First-principles data

[r²SCAN] cubic scandium trialuminide in Pm-3m, freestanding 1.18 nm thick membrane with (111) surface orientation, made, slab of 5 atomic layers, ordered F adlayer (3.5 atoms/nm²) on the top surface: z(F) − z(highest film atom) = 1.27 Å, minimum distance between adsorbed F and its nearest Al neighbor = 1.81 Å, minimum distance between adsorbed F and its nearest Sc neighbor = 2.13 Å
[r²SCAN] cubic cobalt disilicide in Fm-3m, freestanding 3.07 nm thick membrane with (111) surface orientation, made, 30 atomic planes, both surfaces ending in Si 0.77 Å above the adjacent Co plane as cut, ordered F overlayer adsorbed on the upper surface at a coverage of 8.2 atoms nm⁻²: z(F) − z(highest film atom) = 1.60 Å, minimum distance between adsorbed F and its nearest Si neighbor = 1.60 Å